Simulation summary

Within a collision-limit estimate on ωB97M(2)//PBE0-D3(BJ), the gas-phase reaction Y(NEtMe)3 → Y(NEtMe)2 + NEtMe (remark: not checked against measurements) is found to have an upper bound on log10(k∞/s⁻¹) at 200 °C of -17.0, an upper bound on log10(k∞/s⁻¹) at 300 °C of -10.4 and an upper bound on log10(k∞/s⁻¹) at 400 °C of -5.8.

Within r²SCAN, Pbcn-phase HfO2 with Sm substituting 6.25% of the cations, compensated by O vacancies at 1.56% of O sites (0 GPa, Hf30Sm2O63 quasirandom supercell, single configuration) (remark: not checked against measurements) is found to have a smallest of the three pseudocubic lattice parameters of 4.969 angstrom, an intermediate pseudocubic lattice parameter of 5.238 angstrom and a longest edge of the pseudocubic cell of 5.710 angstrom.

the (210) twin interface in NiSi (MnP type) was studied in RPBE (remark: not checked against measurements), where its excess energy of the grain boundary per unit area equals 0.658 J/m^2.

the gas-phase ion-pair formation e⁻ + tBuNH2 → NHtBu⁺ (rearranged) + H⁻ + e⁻ (parent molecule: tert-butylamine) was studied in ωB97M-V//ωB97X-D3(BJ) (remark: not checked against measurements), where its thermodynamic threshold (T = 0 K) equals 8.40 eV.

The reaction Si-O + HF → Si-F + H-O of one molecule with one Si-O bond in densified amorphous SiO2 (at one 1.65 Å bond picked for a low transition state, with the attacked Si bonded to 4 O, and the leaving O to 2 Si at an angle of 123° to the bond) was studied in PBE0-D3(BJ) on r2SCAN+rVV10 geometries (remark: not checked against measurements; the glass is a bond-switching model), where its relative energy ΔE of the reactant complex (free gas + empty glass = 0) equals -0.19 eV.

Within rev-vdW-DF2, Al(CH3CH(CH2)CH3)2(iPr-amd) adsorbed on Al/Co-terminated CoAl(110) (iPr-amd: N,N'-diisopropylacetamidinate) is found to have a d(Al_ads–Co_surf), shortest of 2.45 angstrom, a d_min(Al_ads-Al_surf) of 2.75 angstrom, a d(C_ads–Co_surf), shortest of 2.12 angstrom, a d(H_ads–Co_surf), shortest of 1.72 angstrom, a d(N_ads–Al_surf), shortest of 2.02 angstrom and a d(N_ads–Co_surf), shortest of 2.20 angstrom.

a free-standing (110) film of 6 cation layers cut from tetragonal (P42/nmc) HfO2 (indexed on a 3.6 × 3.6 × 5.2 Å cell, with 4 H2O taken up on each face per 26 Å² cell) was studied in r2SCAN+rVV10 (remark: not checked against measurements; some molecules are loosely bound and turn easily; sensitive to the arrangement of H; the k-mesh can miss a band edge), where its electron affinity from the bulk CBM, averaged over both surfaces equals 1.44 eV.

Within ωB97M-V//r2SCAN+rVV10, the reaction GeH4 → GeH3* + H* (with the H going to the surface's O) on a-Al2O3 (7.2 OH/nm²) (1.11 nm² of surface per supercell) (remark: r2SCAN+rVV10 missed its lab check on barriers; one patch of a glass that a learned potential made; the slab has a lower form) is found to have an energy of the transition state with respect to the separated reactants of 1.33 eV.

Mg on Ge's site in alpha-quartz GeO2 (P3121) was studied in r²SCAN, where its unpaired-electron count n_unp at a net charge of +4 equals 0.0, its unpaired-electron count n_unp at a net charge of +3 equals 1, its unpaired-electron count n_unp at a net charge of +2 equals 0.0, its unpaired-electron count n_unp at a net charge of -1 equals 1 and its unpaired-electron count n_unp at a net charge of -2 equals 0.0.

Within HSE06 (partly with r2SCAN force constants) + T-matrix and Boltzmann transport, Zr on B's site in cubic BAs (F-43m) (charge +1, Zr relaxed off the site, no free-carrier scattering, 1e20 defects/cm³, 300 K, relaxation-time approximation) (remark: the same calculation in r2SCAN missed its lab check on dopants that give free carriers; from a small supercell, whose images affect the defect strongly) is found to have a vibrational frequency below which modes carry 50% of the phonon heat flux of 1.6 THz and a phonon mean free path at 50% cumulative thermal conductivity of 1300 nm.

Within DD-r2SCAN, interstitial C (C_i) in Al1 N1 (total magnetic moment 1 μB for q = -1 and 0 μB for q = -2, metastable configuration at q = -1) is found to have a (1-/2-) CTL above the VBM of 4.87 eV and a (1-/2-) CTL below the CBM of 1.78 eV.

A Cu atom occupying a N lattice site (CuN) in N6 Ta5 (P6_3/mcm, hexagonal) was studied in PBEsol on r2SCAN geometries (remark: not checked against measurements), where its E_sol(Cu) vs. bulk Cu and N2 equals 3.74 eV.

Within LAK on r2SCAN geometries, an O atom (bonded to 1 In, 1 Ga and 1 Zn at 1.82 to 2.11 Å) in amorphous InGaZnO4 of low density (5.53 g/cm³) (defect-free, quenched sample 8) (remark: such values missed their lab check; a learned potential made the glass) is found to have a C_Q (e²qQ/h) of ¹⁷O of 5.29 MHz.

Within r2SCAN-D4//ωB97X-D3(BJ), the gas-phase dissociation Mo(OH)3 → Mo(OH)2 + OH (remark: not checked against measurements) is found to have a bond cleavage energy at 0 K of 4.40 eV.

Within optB88-vdW//rev-vdW-DF2, the reaction CH3CH2OH* → CH3CH2O* + H* on Ir(111) (remark: the same calculation in rev-vdW-DF2 missed its lab check) is found to have an activation barrier relative to the adsorbed reactant of 0.75 eV and an energy of the activated complex relative to the reactant in the gas phase of -0.08 eV.

Within r2SCAN+rVV10, 1H-MoS2 monolayer, free-standing, with one top-side S point vacancy and one Cu atom (adatom site after deposition from below) is found to have a Bader charge of Cu of 0.58 e, a m_Hirshfeld(Cu) of 0.03 μ_B, a net spin moment of 1 μ_B, a d_min(Cu–S) of 2.21 angstrom and a d_min(Cu–Mo) of 2.66 angstrom.